DFT results

A neutral Li vacancy (site 2 of 2) in Li2LaBiSe4 (P2/m) (32-atom cell, from the pure elements) was studied in MS-PBEl (remark: doubtful: it includes the strain energy of another functional's geometry), where its formation enthalpy equals 3.07 eV.
Within r2SCAN+SOC, a neutral Ca interstitial in CaLa6Te8 (I4/mmm) (30-atom cell, from the pure elements) (remark: doubtful: it includes the strain energy of another functional's geometry) is found to have a formation enthalpy of -1.32 eV.
Within DFT-r2SCAN, a neutral Ca self-interstitial in Ca2HfPt7P3 (I-4m2) (26-atom host supercell, chemical potentials taken from the elemental phases) is found to have a formation enthalpy of 0.96 eV.
Within PET-MAD-S 1.6 (machine-learned potential), neutral antisite Pt on the Zr sublattice in ZrPt5As (P4/mmm) (28-atom host supercell, chemical potentials taken from the elemental phases) is found to have a formation enthalpy of 4.49 eV.
Within DFT (LDA), a neutral P vacancy defect (site 3 of 3) in Ga8NP7 (R3) (32-atom host supercell, chemical potentials taken from the elemental phases) (remark: doubtful: it includes the strain energy of another functional's geometry) is found to have a formation enthalpy of 1.78 eV.
A neutral Mg self-interstitial in MgCu6Si2 (P4/mmm) (36-atom host supercell, chemical potentials taken from the elemental phases) was studied in DFT-PBEsol, where its formation enthalpy equals 0.25 eV.
Within DFT-HSE06, neutral antisite Hf on the Ta sublattice (site 1 of 5) in HfTa7C8 (P2/m) (32-atom host supercell, chemical potentials taken from the elemental phases) (remark: doubtful: it includes the strain energy of another functional's geometry) is found to have a formation enthalpy of -0.84 eV.
A neutral Al vacancy defect (site 1 of 2) in ordered Sc0.2Al0.8N (I-4m2) (50-atom host supercell, chemical potentials taken from the elemental phases) was studied in MACE-MPA-0 (machine-learned potential), where its formation enthalpy equals 7.53 eV.